Calculated properties

At the HSE06 ΔSCF on r²SCAN+rVV10 geometries level, a surface Ge atom (bonded to 3 Ge, and to Ga of the adsorbate; 0.2 Å below the adsorbate-free surface's top heavy atom) beside intact adsorbed GaMe3 on bare Ge(100), with buckled dimers (p(2×2)) (coverage 0.78 per nm²) (remark: its lab check passed, but had no case like this; a 3p hole stands in for the 3d one; at best metastable, as a reacted form is lower) shows a core-level Ge 3d5/2 binding energy (from the vacuum level of the adsorbate-free surface, calibrated to one measured line) of 33.40 eV and a core-level Ge 3d5/2 binding-energy shift (relative to the substrate's own line) of -0.42 eV.